Ti–Pd pair (neutral atoms, isolated), lowest-energy electronic state found
functional: scalar-relativistic r2SCAN
E_HOMO at R = 1.2 Å: -3.20 eV
E_HOMO at R = 1.3 Å: -3.34 eV
E_HOMO at R = 1.4 Å: -3.43 eV
E_HOMO at R = 1.5 Å: -3.49 eV
E_HOMO at R = 1.6 Å: -3.55 eV
E_HOMO at R = 1.8 Å: -3.59 eV

H–Mn pair (neutral atoms, isolated), lowest-energy electronic state found
functional: scalar-relativistic r2SCAN
E_HOMO at R = 0.05 Å: -4.20 eV
E_HOMO at R = 0.07 Å: -4.23 eV
E_HOMO at R = 0.1 Å: -4.33 eV
E_HOMO at R = 0.125 Å: -4.45 eV
E_HOMO at R = 0.15 Å: -4.58 eV
E_HOMO at R = 0.2 Å: -4.68 eV